Computed values

Compound & Symmetry & Method & Bulk modulus [GPa] \\
\hline
Hg2ZnSe2Te & #119 & PET-OMat-S (machine-learned potential) & 42 \\
SrCuGe3 & I4mm & HISS & 69 \\
Ta4AgPd5 & #65 & DFT (PBEsol) & 206 \\
Ti2Zn2NiCuAl2 & #115 & DFT (PBEsol) & 140 \\
Mg3ZnSn2O8 & #166 & DFT (PBEsol) & 154 \\
NbTi3Si4 & #25 & DFT (PBEsol) & 155 \\
HfNiCuAl & F-43m & DFT (PBEsol) & 162 \\
Be3SO2 & #36 & DFT (PBEsol) & 162 \\